PBEsol on r2SCAN geometries run on tantalum nitride (P-6m2), Co at the Ta position (CoTa), chemical potentials bounded by the elemental phases or spontaneous vacancy formation, competing compounds not considered (remark: not checked against measurements) finished: dissolution energy of Co from bulk Co (Ta-rich) = 3.48 eV, dissolution energy of Co from bulk Co (N-rich) = 0.81 eV
r2SCAN+rVV10 on rescaled r2SCAN geometries run on iridium (Fm-3m), interstitial N atom (N_i), most favorable site, N 4-fold coordinated to Ir, μ_N referenced to NH3 consumed and H2 formed (remark: the same calculation in r2SCAN missed its lab check on heats of solution) finished: E_sol (no ZPE) = 3.90 eV, energy of solution corrected for zero-point vibrations using r2SCAN frequencies = 3.51 eV